Calculated properties

Crystal; Symmetry; Case; Method; Remark; Result
dissociation of adsorbed AlHF2 into adsorbed AlF2 and H on the Al/Ir-terminated IrAl(110) surface; -; -; optB88-vdW//rev-vdW-DF2; the same calculation in rev-vdW-DF2 missed its lab check; ETS − E(gas-phase reactant) -2.76 eV
non-crystalline In–Ga–Zn oxide with [In]:[Ga]:[Zn] = 2:1:1; -; "In atom (bonded to 5 O; to 6 O without the defect; 2.73 Å from the defect) at an O vacancy holding one H (charge -1; as H on metal; the missing O was bonded to 3 In and 1 Zn; nearest metals Zn at 1.8 Å, In at 2.2 Å, In at 2.7 Å, In at 2.8 Å and In at 3.4 Å)"; r²SCAN; "not checked against measurements; a learned potential made the glass; it may ionize in a larger cell; metals trap two of the electrons, and in HSE06 such forms are almost never as stable as charge +1; without the cell's charged background, about 0.2 eV higher per unit of positive charge; with the core hole its sign may differ"; "initial-state In 1s core-level shift (CLS) from the mean In binding energy in the defect-free film 0.55 eV; In 1s binding energy shift without final-state effects, relative to the same atom in the absence of the defect 0.05 eV"
clean Mo(110) surface; -; "reaction MeSO3H → O3SMe* + H* (by O-H scission; MeSO3H = methanesulfonic acid), in-plane cell area 1.12 nm²"; rev-vdW-DF2//r²SCAN+rVV10; not checked against measurements; ΔE, separated reactants → adsorbed products, annealed surface -3.16 eV
Pb3AlZr5; P6_3/mcm, no. 193; relaxed using the r2SCAN functional; r²SCAN + spin-orbit coupling + Boltzmann transport with a constant relaxation time; "the same calculation in r2SCAN missed its lab check on Hall coefficients for a constant mean free path; the mean Hall coefficient's sign depends on the scattering that is assumed; so anisotropic that a polycrystal's value can lie far from the mean"; "weak-field ordinary Hall coefficient at 295 K with the magnetic field along the a axis -0.909 ×10⁻¹⁰ m³/C; 295 K low-field ordinary Hall coefficient (B along c, electrons negative, holes positive) 6.35 ×10⁻¹⁰ m³/C; direction-averaged ordinary low-field Hall coefficient RH at 295 K (negative for electrons) 1.51 ×10⁻¹⁰ m³/C"
amorphous SiO2 with 4.1 OH per nm²; -; "reaction Ru(tmm)(CO)3 → Ru(tmm)(CO)2* + CO (Ru(tmm)(CO)3 = tricarbonyl(trimethylenemethane)ruthenium) at a full inhibitor layer of methanesulfonic acid (bound by MeSO3H + OH* → CH3SO3* + H2O; 3.4 per nm²), less one molecule per cell,, 1.45 nm² cell"; r²SCAN+rVV10; "one patch of a glass that a learned potential made; the slab has a lower form"; "reacting Ru···O separation at the transition state 3.35 angstrom; reacting Ru···C separation at the transition state 3.41 angstrom"
H-terminated Si(111) (initially one H per surface Si) with 2.6 H atoms per nm² replaced by Cl; -; recoil ejection of Cl from the surface, outermost Cl atom with 1 Cl-Si bond to the surface, recoil along the outward surface normal, 1.15 nm² cell, 0 K; r²SCAN molecular dynamics; "this method missed its lab check on differences between elements' cohesive energies; from the kinematics of one elastic head-on hit from behind, so not a sputtering threshold"; "incident He ion energy Ei at which T_max reaches the recoil threshold 13.2 eV; incident Ne ion energy Ei at which T_max reaches the recoil threshold 5.19 eV; incident Ar ion energy Ei at which T_max reaches the recoil threshold 4.82 eV; incident Kr ion energy Ei at which T_max reaches the recoil threshold 5.74 eV; incident Xe ion energy Ei at which T_max reaches the recoil threshold 7.17 eV; electron beam energy at the knock-on threshold 72.4 keV"
nitrogen substituting for oxygen in amorphous indium gallium zinc oxide (In:Ga:Zn = 4:1:1); -; where the removed O had bonds to Ga (1.98 Å), Zn (2.05 Å) and In (2.11 and 2.21 Å); HISS; "a learned potential made the glass; not checked against measurements, and a related check on crystals missed; a single hole may be bound too weakly; one site in one model; may include the glass's own relaxation"; "acceptor level (−1/0) below Ec 1.37 eV; acceptor level (−1/0) above Ev 1.84 eV"
amorphous InGaZnO4; -; "In atom (bonded to 5 O; 3.49 Å from the defect) at interstitial H (charge -1; as a hydroxyl; nearest metals Zn at 2.6 Å, Zn at 2.7 Å, In at 2.7 Å, Ga at 3.1 Å and Ga at 3.3 Å)"; LAK on r²SCAN geometries; "such values missed their lab check, which had only other elements; a learned potential made the glass; metals trap two of the electrons, and in HSE06 such forms are almost never as stable as charge +1; includes a lasting rearrangement of the glass"; quadrupole coupling constant C_Q of ¹¹⁵In -228 MHz
a free-standing (111) film of 5 cation layers cut from polar orthorhombic (Pca21) ZrO2; -; polar axis c, with 1 × (O²⁻ added on the positive face and O²⁻ taken off on the negative face) per 46 Å² cell; r²SCAN+rVV10; not checked against measurements; "mean M–(μ_2-O) bond distance on the face with negative bound charge 2.00 angstrom; average Bader charge of 2-fold cation-coordinated oxygen at the negatively polarized surface -1.30 e; mean M–(μ_3-O) bond distance on the face with negative bound charge 2.20 angstrom; average Bader charge of 3-fold cation-coordinated oxygen at the negatively polarized surface -1.35 e; mean M–(μ_4-O) bond distance on the face with negative bound charge 2.21 angstrom; average Bader charge of 4-fold cation-coordinated oxygen at the negatively polarized surface -1.36 e"
W; Pm-3n; interstitial Ru; PBEsol on r²SCAN geometries; not checked against measurements; solution energy of Ru relative to bulk Ru 6.79 eV
hydroxylated m-HfO2(-111) slab with 2.3 singly coordinated and 2.3 bridge-bonded OH groups per nm² of surface; -; "O atom (in C2H7HfO3; bonded to H and Hf) of the adsorbed product of the step O-Hf(OMe)3* + H2O → O-Hf(OH)(OMe)2* + MeOH (earlier: Hf(OMe)4 monomer binds at O-H and loses OMe as MeOH), adsorbate coverage of 0.76 per nm²"; r²SCAN+rVV10; the product may have lower forms; "O–H bond length 0.95 angstrom; O–Hf bond length 1.94 angstrom; z coordinate relative to the highest non-hydrogen atom of the slab without adsorbate 2.7 angstrom"
the reaction CH3CH2CH* → CH3CH2C* + H* on Ni-terminated δ-Ni2Si(100) (axes b < a < c); -; -; RPBE//rev-vdW-DF2; -; activation energy from the adsorbed reactant 0.82 eV
amorphous In-Ga-Zn oxide (In:Ga:Zn = 4:2:3); -; "In atom (with a share of the trapped electrons; neighbours O at 2.09, 2.16 and 2.33 Å; nearest metal Zn at 2.63 Å; 4.2 Å from the defect) at interstitial H (charge -1; as a hydroxyl; nearest metals Ga at 2.2 Å, Zn at 2.2 Å, Ga at 2.5 Å, Zn at 2.6 Å and In at 3.1 Å)"; r²SCAN ΔSCF; "not checked against measurements; a learned potential made the glass; metals trap two of the electrons, and in HSE06 such forms are almost never as stable as charge +1; includes a lasting rearrangement of the glass; without the cell's charged background, about 0.2 eV higher per unit of positive charge"; In 3d core-level shift (CLS) from the mean In binding energy in the pristine film 0.09 eV
SiO2 on Si(001); -; Si dangling bond (backed by three Si, a model of the Pb1 centre) near the interface, 0.6 Å into the Si from interface 2, total charge 0, reaction: Si-H + NH3 → Si-NH2 + H2; r²SCAN + harmonic transition-state theory; "one path at one site in one model; an end point may not be fully relaxed; more than one step, with one saddle converged; only H's modes are counted; no tunnelling; not checked against measurements"; "reverse H/D kinetic isotope effect at 125 °C 2.3; reverse H/D kinetic isotope effect at 400 °C 2.1"
zinc-blende GaP; -; P_{i}, most stable geometry for each charge state; HSE06; "it may have changed its form; a charge isn't stable at this strain; not checked against measurements"; E_f(ε) − E_f(0) for charge state q = 0, biaxial strain ε = +2% in the (001) plane, most favorable orientation -399 meV
3R-stacked bilayer MoSe2 (AbA BcB); -; layers pressed together at 4 GPa, registry given from bottom to top, anions as capital letters; HSE06 on r²SCAN+rVV10 geometries; not checked against measurements; "E_VBM(Γ) − E_vac (top side) -5.305 eV; layer 1 character of the valence-band maximum (bottom layer = 1) 46 %; layer 2 character of the valence-band maximum (bottom layer = 1) 54 %; EC(K) − E_vac,top -3.950 eV; layer-projected weight of the conduction band minimum (CBM) on layer 1 from the bottom 100 %; layer-projected weight of the conduction band minimum (CBM) on layer 2 from the bottom 0.00 %"
tetragonal ZrO2 in P42/nmc with Si on 12.5% of cation sites, dopants filling adjacent cation planes in sequence, normal to b of the polar phase; -; σ = 0, Zr28Si4O64 supercell; HSE06; the same calculation in r2SCAN+rVV10 missed its lab check; "tr(ε^S)/3 (static, relative) 29.1; lowest principal static dielectric constant at constant strain 23.7; intermediate principal component of the static permittivity tensor (clamped) 30.7; largest principal static εr at constant strain 32.9"
substrate-free film of 6 cation layers cut parallel to (10-10) from a wurtzite-type GaN crystal (P63mc); -; 2×1 slab model with a 33 Å² cross section, 2 HCl added to each of its two faces; LDA on r²SCAN+rVV10 geometries; "not checked against measurements; sensitive to the arrangement of H"; absolute vacuum-level difference between the two surfaces 0.00 eV
alpha-Al2O3; R-3c, no. 167; Hf_{Al}, charge -1, atom: O with 3 Al at 1.85 to 1.99 Å and 1 Hf at 2.22 Å, 2.2 Å from the defect; r²SCAN; -; "QTAIM atomic charge of O in the ground state -1.62 e; Δq_Bader(O) relative to the pristine bulk 0.05 e"
HfO2 in the antipolar Pbca structure with a cation-site Ce doping level of 6.25%; -; fully relaxed Hf30Ce2O64 supercell, one special quasi-random structure; r²SCAN+rVV10; not checked against measurements; relative energy (polar Pca2_1 phase = 0) -14.9 meV per formula unit
dissociation of HfCl2(NH3)⁺ into HfCl2⁺ and NH3 in the gas phase; -; -; ωB97M-V//ωB97X-D3(BJ); not checked against measurements; energy change on dissociation at 0 K 2.58 eV
reaction cyclo[CH2CH2CH2CHCH]* → cyclo[CH2CH2CHCHCH]* + H* on Si-terminated hexagonal MoSi2(10-11); -; -; RPBE//rev-vdW-DF2; not checked against measurements; reaction energy for separately adsorbed reactants and products 0.94 eV
zinc-blende SiGe; -; Zn_{i}, alloy with ordered site occupancy, spin-only moment 0 μ_B at charge state +2, 1 μ_B at charge state +1; r²SCAN; one charge would lose its carrier to a band; "ΔQ (+2/+1) 0.44 amu^½ Å; max. atomic displacement, +2/+1 0.01 angstrom"
hydroxylated MgO(111), with 13.1 bridging OH per nm²; -; band of the symmetric Si-C stretch of CH3 bonded to Si (one mode per cell) at the reacting site after the step O-H* + SiMe3(NMe2) → O-SiMe3* + HNMe2, 0.9 nm² per periodic cell; PBEsol; the product may have lower forms; mean bond distance of the stretching bonds 1.895 angstrom
HfN; Fm-3m, no. 225; F_{i}, lowest-energy site, F coordinated by 4 Hf and 4 N, relative to gas-phase F2; PBEsol on rescaled r²SCAN geometries; not checked against measurements; "solution energy without ZPE correction 0.56 eV; solution energy with zero-point vibrational energy (ZPVE) evaluated at the r2SCAN level 0.63 eV"
an extra La atom in amorphous SiO2 with one OH group to six Si; -; mean over cells' lowest sites; DD-PBE0 on r²SCAN geometries; "not checked against measurements; the glass is a bond-switching model; this method may prefer other sites"; donor level (0/+1) above Ev 9.04 eV
HfSiO4; I4_1/amd, no. 141; H_{i}–Y_{Hf} pair, charge state 0, C1 symmetry; RPBE at r²SCAN's lattice; -; "length of the defect's H-O bond 1.002 angstrom; H···A distance (A = nearest acceptor faced by the defect H, here O) 1.83 angstrom"
clean Ru(0001) surface; -; "reaction [CHO2]* + Hf(NMe2)4 → NMe2* + [CHO2]Hf(NMe2)3* (Hf(NMe2)4 = tetrakis(dimethylamido)hafnium) at a full inhibitor layer of HCOOH (bound by HCOOH → CHO2* + ½ H2; 7.6 per nm²), less one molecule per cell,, in-plane cell area 1.57 nm²"; r²SCAN+rVV10; "not checked against measurements; from a constrained structure, not a true saddle"; "apparent barrier (transition state vs. separated reactants) 0.48 eV; surface reaction barrier starting from the adsorbed state 1.44 eV"
polar orthorhombic (Pca21) Hf0.5Zr0.5O2 with Ga on 6.25% of the cation sites and compensating vacancies on 1.56% of the O sites; -; (001) film at -3% biaxial strain, one quasi-random Hf15Zr15Ga2O63 cell, uniform polarization reversal with oxygen crossing the cation planes, through Pbcm; r²SCAN+rVV10; not checked against measurements; "ferroelectric switching barrier 100.9 meV per formula unit; energy of the polarization-reversed state with respect to the starting state, for a fixed dopant arrangement 10.1 meV per formula unit; half the switched polarization along c 69.1 μC/cm2"
(010)-oriented β-Ga2O3 with a hydroxylated surface (5.8 terminal and 5.8 bridging OH/nm² before exchange) on which fluorine has displaced 5.8 OH/nm²; -; 1.37 nm² slab cell; r²SCAN+rVV10; -; "Ev of the slab's upper half relative to E_vac -8.35 eV; conduction band edge of the slab's upper half on the absolute (vacuum) scale -4.88 eV"
HfZrO4; Pc; F on O's site next to N on O's site, polar orthorhombic phase, Hf and Zr in alternate (001) planes, charge +2, on the O site with 2 Hf at 2.04 to 2.13 Å and 1 Zr at 2.17 Å and the O site with 2 Zr at 2.04 to 2.16 Å and 1 Hf at 2.13 Å, atom: N with 1 O at 1.55 Å, 2 Zr at 2.16 to 2.17 Å and 1 Hf at 2.30 Å, part of the defect; r²SCAN; -; QTAIM atomic charge of N in the ground state -0.98 e
B3 AlSb; -; Ru_{i}; DD-RSH-CAM; "a lower state may be missing; this method missed its lab check"; highest stable charge state 1 e